Computed values

Formula, System, Theory, tin–oxygen separation along the bond to the leaving group [Å], Unsigned wavenumber of the imaginary mode [cm-1]
"second transition state in the aqueous cleavage of the Sn-O bond of Sn(OH)3-OGa(OH)2(H2O) (a cluster model of an oxide of In, Ga, Zn or Sn, such as IGZO or ITO) by HF", "3 further explicit waters, etchant at 1 mol/L, a path on which the metal first binds the new group; at this point: Sn-O breaks", B3LYP-D4/C-PCM, 3.049, 99